Calculated properties

crystal; symmetry; theory; shear modulus G [GPa]; Young's modulus (Y) [GPa]; Poisson's ratio; crystal density [g/cm3]; K [GPa]; universal anisotropy index A^U
FeNi6Al; P4/mmm; DFT-r2SCAN; 106; 272; 0.28; 8.27; 206; 1.0
intermetallic Cu7Zn2; P-62m; DFT-r2SCAN; 43.2; 118; 0.37; 8.90; 147; 1.6